{"compound": "WO2F adsorbed on Si-terminated tetragonal WSi2(112)", "method": "optB88-vdW//rev-vdW-DF2", "remark": "the same calculation in rev-vdW-DF2 missed its lab check", "adsorption energy (negative if bound) [eV]": -4.54, "formation energy (against W(s), HF(g), H2O(g) and H2(g)) [eV]": -3.12}
{"compound": "SiMe3Cl adsorbed on α-cristobalite SiO2(101) with 4.9 Si-CH3 per nm²", "system": "non-dissociative adsorption, θ = 0.61 nm⁻²", "method": "r²SCAN+rVV10", "remark": "not checked against measurements", "adsorption energy (negative if bound) [eV]": -0.32}
{"compound": "HNMe2 adsorbed on amorphous HfO2 with 6.7 F per nm²", "system": "non-dissociative adsorption, θ = 0.84 nm⁻²", "method": "rev-vdW-DF2//r²SCAN+rVV10", "remark": "not checked against measurements; one small patch, and a learned potential made the glass; the surface is metastable, as it has a lower form; a bond of the surface opens", "adsorption energy (negative if bound) [eV]": -1.58}
{"compound": "HMe-amd adsorbed on Cu(111)", "system": "HMe-amd: N,N'-dimethylacetamidine", "method": "optB88-vdW//rev-vdW-DF2", "remark": "the same calculation in rev-vdW-DF2 missed its lab check", "adsorption energy (negative if bound) [eV]": -1.09, "formation energy (against CH4(g), NH3(g) and H2(g)) [eV]": 3.40}
{"compound": "adsorbed H2S on Si(111):OH with every surface Si site bearing one OH", "system": "non-dissociative adsorption, θ = 0.87 nm⁻²", "method": "ωB97M-V//r²SCAN+rVV10", "remark": "not checked against measurements; an idealized termination", "adsorption energy (negative if bound) [eV]": -0.37}
{"compound": "CH3OH* on Al-terminated Al3Ti(110)", "method": "optB88-vdW//rev-vdW-DF2", "remark": "the same calculation in rev-vdW-DF2 missed its lab check", "adsorption energy (negative if bound) [eV]": -0.71, "formation energy (against CH4(g), H2O(g) and H2(g)) [eV]": 0.44}
{"compound": "H2S on hydroxylated α-Al2O3(0001) with 15.3 bridging OH per nm²", "system": "non-dissociative adsorption, θ = 0.73 nm⁻²", "method": "ωB97M-V//r²SCAN+rVV10", "remark": "not checked against measurements", "adsorption energy (negative if bound) [eV]": -0.38}
{"compound": "SiBr4 adsorbed on Si-terminated ZrSi2(021) (axes c < a < b)", "method": "r²SCAN+rVV10//rev-vdW-DF2", "remark": "the same calculation in rev-vdW-DF2 missed its lab check", "adsorption energy (negative if bound) [eV]": -0.50, "formation energy (against HBr(g), SiH4(g) and H2(g)) [eV]": -3.63}
{"compound": "MoCl5 adsorbed on β-Si3N4(0001) with 6.0 NH2 and 6.0 NH per nm²", "system": "coverage 0.67 per nm², intact", "method": "rev-vdW-DF2//r²SCAN+rVV10", "remark": "not checked against measurements; the gap nearly closes, so it's sensitive to the cell and method", "adsorption energy (negative if bound) [eV]": -1.31}
{"compound": "HfCl4 adsorbed on fluorinated anatase TiO2(101), with 5.2 terminal F and 5.2 bridging F per nm²", "system": "non-dissociative adsorption, θ = 0.86 nm⁻²", "method": "rev-vdW-DF2//r²SCAN+rVV10", "remark": "not checked against measurements", "adsorption energy (negative if bound) [eV]": -0.35}
{"compound": "AlH2(CH3)* on Al-terminated RuAl(100)", "method": "RPBE//rev-vdW-DF2", "remark": "the same calculation in rev-vdW-DF2 missed its lab check", "adsorption energy (negative if bound) [eV]": -1.92, "formation energy (against Al(s), CH4(g) and H2(g)) [eV]": -0.37}
{"compound": "iPrOH adsorbed on fluorinated β-Ga2O3(010), with 2.9 terminal F and 8.7 bridging F per nm²", "system": "non-dissociative adsorption, θ = 0.73 nm⁻²", "method": "rev-vdW-DF2//r²SCAN+rVV10", "remark": "not checked against measurements; the surface is metastable, as it has a lower form; a bond of the surface opens", "adsorption energy (negative if bound) [eV]": -1.78}